Simulation summary

1. InTaIr2 in #123: r²SCAN imaginary part of the interband dielectric function at 3 eV 15, imaginary part of the interband dielectric function at 5 eV 14
2. La2CuPtO6 in P21/c: r²SCAN+U size of the Cu NMR quadrupolar coupling C_Q 114 MHz, highest Cu NQR frequency 56.8 MHz
3. Ca4YTe5 in I4/mmm: r²SCAN+rVV10 heat of formation -1.84 eV per atom
4. Ag3TaS4 in P-43m: HSE calculated minimum vertical gap between the valence and conduction bands 3.30 eV, calculated electronic band gap E_g with SOC included 2.73 eV, calculated minimum vertical band gap in the presence of SOC 3.24 eV
5. La2CaAs3 in #164: r²SCAN+rVV10 average Bader volume of Ca 14.6 Å3, average Bader volume of La 22.9 Å3, average Bader volume of As 37.1 Å3
6. InYTe2 in #166: r²SCAN+rVV10 interband threshold energy E_ib 1.65 eV, solar absorptance α_s (opaque) 64 %, visible transmittance T_vis at a film thickness of 10 nm 43 %, hyperbolic bandwidth 0.00 eV, mean imaginary part of the interband dielectric function from 800 to 2500 nm 0.06
7. 3R-InCuO2: r²SCAN Cu 3d electron count per atom (filled states) 9.6, copper 3d band centre (filled states only, valence band top at zero) -1.18 eV, In 5s electron count per atom (filled states) 0.6, indium 5s band centre (filled states only, valence band top at zero) -6.62 eV, In 5p electron count per atom (filled states) 0.8, indium 5p band centre (filled states only, valence band top at zero) -4.80 eV
8. CdPd2Zr in #225: r²SCAN imaginary part of the interband dielectric function at 0.5 eV 97, imaginary part of the interband dielectric function at 0.75 eV 55, imaginary part of the interband dielectric function at 1 eV 14, imaginary part of the interband dielectric function at 1.25 eV 6.4, imaginary part of the interband dielectric function at 1.5 eV 4.9, imaginary part of the interband dielectric function at 2 eV 9.0